Simulation summary

## α-Al2O3 [R-3c], lithium atom occupying an aluminum lattice site, charge -1, spin 1/2, about C1 symmetry, nucleus: O with 4 Al at 1.87 to 2.01 Å, 2.49 Å from the atom with the most spin
HSE06 results
PAW-sphere p spin population of the atom: 0.099 electrons

## wurtzite GaN [P63mc], iron atom occupying a gallium lattice site complexed with a lithium atom occupying a gallium lattice site, charge +1, spin 3, about Cs symmetry, nucleus: N with 1 Fe at 1.84 Å, 2 Ga at 1.96 Å and 1 Li at 2.04 Å, 1.84 Å from the atom with the most spin
HSE06 results
remark: may be spin-contaminated
PAW-sphere p spin population of the atom: -0.172 electrons

## monoclinic HfO2, mercury atom occupying a hafnium lattice site, charge -3, spin 1/2, about C1 symmetry, nucleus: O with 2 Hf at 1.93 to 2.01 Å and 1 Hg at 2.28 Å, 2.28 Å from the atom with the most spin
HSE06 results
remark: this charge is never the stable one
PAW-sphere p spin population of the atom: 0.033 electrons

## w-AlN, magnesium atom occupying an aluminum lattice site complexed with a magnesium atom occupying an aluminum lattice site, charge +1, spin 3/2, about C1 symmetry, nucleus: N with 3 Al at 1.86 to 1.89 Å and 1 Mg at 2.01 Å, 3.18 Å from the atom with the most spin
HSE06 results
PAW-sphere p spin population of the atom: 0.149 electrons